First-principles data

Compound; Symmetry; Case; Method; Remark; Result
Ti5Zn2Al; I4/mmm; (100) surface, 7.9 Å film; DFT (PBEsol); -; WF 3.97 eV
MoNiB2; Pnma; -; r2SCAN meta-GGA; -; N(E) within ~0.4 eV of E_F 0.267 states/eV per atom
Ca2NiTe4O10Cl2; P-1; neutral O vacancy (site 5 of 5), 38-atom cell, from the pure elements; SOGGA; doubtful: it includes the strain energy of another functional's geometry; defect formation energy 3.35 eV
Co7Ge3; C2/m; -; MACE-MPA-0 (machine-learned potential); -; min. optical phonon freq. at Γ (imag. as negative) 68.29 1/cm
MnVB6; Cm; -; r2SCAN meta-GGA; -; total magnetic moment per atom 0.16 μB per atom
Sr3Pt4Al4; I-42m; germanium-for-aluminum substitution, 1/12 substitution; r2SCAN meta-GGA; -; "lattice parameter a 7.847 Å; lattice parameter c 7.858 Å; mean dopant-site bond length (CN = 7) 2.674 Å; relative change in volume per atom -0.094 %"
L12 Pt3In; Pm-3m; Bi substituting for Pt, 16.7% Bi; TM; -; N(E) within ~0.4 eV of E_F 0.459 states/eV per atom
SiGe; P4122; Sb substituting for Si, 1 in 32; r2SCAN meta-GGA; -; "lattice parameter a 5.562 Å; lattice parameter c 5.568 Å; mean dopant-site bond length (CN = 4) 2.599 Å; relative change in volume per atom 0.814 %"
CaYRh4Ge4; Cmmm; -; BEEF-vdW; -; N(E) within ~0.4 eV of E_F 0.480 states/eV per atom
gamma′-Ni3Al; Pm-3m; Pb substituting for Ni, 4.17% Pb; SCAN+rVV10; -; "N(E) within ~0.4 eV of E_F 0.612 states/eV per atom; DOS spin polarization near E_F -34.46 %; total spin moment per cell 4.119 μ_B; largest single-site spin moment (m_max) 0.377 μ_B"
Ru3Co; P63/mmc; -; MS0; -; N(E) within ~0.2 eV of E_F 0.870 states/eV per atom
Nb2CuAl3; R-3m; lead-for-aluminum substitution, 1/12 substitution; r2SCAN meta-GGA; -; "lattice parameter a 5.180 Å; lattice parameter c 11.96 Å; mean dopant-site bond length (CN = 6) 2.664 Å; relative change in volume per atom 2.664 %"
Sr2Ca3Zn2; P-1; neutral Ca vacancy (4-fold site), 35-atom cell; r2SCAN+rVV10; -; N(E) within ~0.4 eV of E_F 1.036 states/eV per atom
ordered In2Si0.75Ge0.25O; C2; -; SevenNet-l3i5 (machine-learned potential); -; E_f -0.39 eV per atom
YScRuAg(110) surface; P4mm; 7.0 Å thick film; optB88-vdW; doubtful: it includes the strain energy of another functional's geometry; E_surf 1.52 J m⁻²
Ga5AlPSb5; P1; neutral Al-on-Sb antisite (site 3 of 5), 24-atom cell, from the pure elements; r2SCAN meta-GGA; -; defect formation energy 1.83 eV
In3BiTe4; I4/mmm; -; r2SCAN meta-GGA; -; "lattice parameter a 6.346 Å; lattice parameter c 12.55 Å"
LaCo2Ga5(100) surface; Immm; 6.0 Å thick film; DFT (PBEsol); -; E_surf 1.43 J m⁻²
BaScAuS3; Cmcm; zinc-for-gold substitution, 1/6 substitution; HSE06 hybrid DFT; -; "computed maximum gap around the Fermi energy 2.097 eV; computed E_gap (HOMO-LUMO) 0.000 eV"
B2 VTc(110) surface; -; 4.2 Å thick film; HSE06 hybrid DFT; -; computed bandgap energy 0.00 eV
Pd6AuIn8(0001) surface; R-3; 11.0 Å thick film; DFT (PBEsol); -; computed bandgap energy 0.00 eV
BaAg2Al2; I4/mmm; -; r2SCAN meta-GGA; -; N(E) within ~0.4 eV of E_F 0.515 states/eV per atom
La2Rh4CuSn3; P-4m2; neutral Rh vacancy (site 1 of 3), 30-atom cell; r2SCAN meta-GGA; -; "avg. 1NN radial relaxation around the defect (+ outward, − inward) -0.250 Å; maximum host-atom displacement 0.307 Å"
Ti4TaAl5(110) surface; P4/mmm; 7.9 Å thick film; r2SCAN meta-GGA; -; "average distance from each atom to its closest neighbor 2.771 Å; separation of the film's two opposite outermost atomic planes 6.030 Å; minimum atomic pair distance r_min 2.758 Å"